Crystal; Space group; Case; Theory; Result
FeSi2; P4/mmm, #123; substitutional Ga impurity at the Si site (Ga_Si), 1 in 16; DFT-HSE06; density of states within about 0.4 eV of the Fermi level 0.073 states/eV per atom
Nb6WAl; Pm-3, #200; -; vdW-DF-cx; density of states within about 0.4 eV of the Fermi level 0.845 states/eV per atom
NiCu3; P4/mmm, #123; substitutional Li impurity at the Cu site (Li_Cu) (next to 8 Cu and 4 Ni), 1 in 24; DFT-r2SCAN; density of states within about 0.4 eV of the Fermi level 0.691 states/eV per atom
LiRaAgAs2; F222, #22; -; LAK; density of states within about 0.4 eV of the Fermi level 0.117 states/eV per atom
kotulskite (PdTe); P6_3/mmc, #194; substitutional vanadium impurity at the Pd site, 1 in 16; r²SCAN+D3(BJ)-ATM; "density of states within about 0.4 eV of the Fermi level 0.537 states/eV per atom; spin polarisation near the Fermi level 6.70 %; net spin moment of the cell 2.876 μB; largest spin moment on one atom 2.418 μB"
Pt7Cu; Fm-3m, #225; -; r²SCAN+SOC; density of states within about 0.4 eV of the Fermi level 1.066 states/eV per atom
ScNi4Ga; F-43m; Au substituting for Ni, 1 in 16; DFT-r2SCAN; density of states within about 0.4 eV of the Fermi level 0.740 states/eV per atom
Ge6Si5C3; Cm, #8; neutral Si vacancy defect (Vac_Si) (site 5 of 5), 28-atom cell; DFT-PBEsol; density of states within about 0.4 eV of the Fermi level 0.159 states/eV per atom